Calculated properties

With DFT (PBEsol), we obtain for a (0001)-cut slab of Pt3Ag2 (roughly 12 Å in thickness, outermost Pt sites occupied by Ni) an electronic density of states near the Fermi level (within about 0.2 eV) of 1.602 states/eV per atom, a spin polarization around the Fermi energy of -76.39 % and a maximum atom-resolved spin moment of 0.613 Bohr magnetons. With PBEsol+U, we obtain for TmNi2P2 (100) (space group #139) (3.8 Å thick) an electronic density of states near the Fermi level (within about 0.2 eV) of 0.302 states/eV per atom, a spin polarization around the Fermi energy of 0.86 % and a maximum atom-resolved spin moment of 1.008 Bohr magnetons. With DFT (PBEsol), we obtain for Pd5Ni2 (space group #139) an electronic density of states near the Fermi level (within about 0.2 eV) of 1.751 states/eV per atom, a spin polarization around the Fermi energy of -37.42 %, a G_Hill of 66.97 GPa, an E_Hill of 181.3 GPa, a C11 of 310.9 GPa and a C12 of 131.8 GPa. Calculations on Sc2RuCo (110) (space group #123) (11.1 Å thick) with HSE06 hybrid DFT (remark: doubtful) yield an electronic density of states near the Fermi level (within about 0.2 eV) of 0.512 states/eV per atom. With HSE06 hybrid DFT, we obtain for ScVAu4 (101) (space group #123) (12.8 Å thick) an electronic density of states near the Fermi level (within about 0.2 eV) of 0.324 states/eV per atom, a spin polarization around the Fermi energy of -2.23 % and a maximum atom-resolved spin moment of 2.600 Bohr magnetons. Calculations on the (010) surface of Sr2CaAu (space group Pnma) (10.3 Å film) with DFT (PBEsol) yield an electronic density of states near the Fermi level (within about 0.2 eV) of 0.933 states/eV per atom. With r2SCAN meta-GGA, we obtain for ZrCd (101) (space group #129) (8.7 Å thick) an electronic density of states near the Fermi level (within about 0.2 eV) of 0.942 states/eV per atom. With HSEsol, we obtain for ScZr5Rh6 (010) (space group #65) (20.7 Å thick) an electronic density of states near the Fermi level (within about 0.2 eV) of 0.624 states/eV per atom. With BEEF-vdW, we obtain for Ti2RhN (space group #166) an electronic density of states near the Fermi level (within about 0.2 eV) of 0.829 states/eV per atom and a mean Fermi velocity ⟨v_F⟩ of 2.867 10⁵ m/s. Calculations on SrCaAu2Zn2 (space group #164) with r2SCAN+SOC yield an electronic density of states near the Fermi level (within about 0.2 eV) of 0.523 states/eV per atom. With vdW-DF2, we obtain for MgSc2Pd4Sn (11-20) (space group #166) (6.8 Å thick) an electronic density of states near the Fermi level (within about 0.2 eV) of 0.570 states/eV per atom. Calculations on In2Al (001) (space group #15) (13.3 Å thick) with DFT (PBEsol) yield an electronic density of states near the Fermi level (within about 0.2 eV) of 0.457 states/eV per atom. With HSE06 hybrid DFT, we obtain for Zr4TaC4 (100) (space group #87) (3.6 Å thick) an electronic density of states near the Fermi level (within about 0.2 eV) of 0.576 states/eV per atom. With r2SCAN meta-GGA, we obtain for the (010) surface of Au4Al (space group Cmmm) (9.7 Å film) an electronic density of states near the Fermi level (within about 0.2 eV) of 0.306 states/eV per atom. With BEEF-vdW, we obtain for the (10-10) surface of Mg3RhCu2 (space group P-3m1) (3.8 Å film) an electronic density of states near the Fermi level (within about 0.2 eV) of 0.526 states/eV per atom. With r2SCAN meta-GGA, we obtain for a (110)-cut slab of Ca2Pd3 (roughly 9 angstroms thick) an electronic density of states near the Fermi level (within about 0.2 eV) of 0.410 states/eV per atom.